DFT results

At the r2SCAN level, monoclinic Cr1 Fe1 Hf2 Mn2 (C2/m) (remark: doubtful) shows an electronic density of states near the Fermi level (within about 0.2 eV) of 0.611 states/eV per atom, a spin polarization near EF of 33.80 % and a largest local spin magnetic moment μ_spin of 2.809 Bohr magnetons. At the HSE06 level, orthorhombic S2 Te1 Y2 (Immm) shows an ω_max(Γ) of the simulation cell of 317.8 cm⁻¹.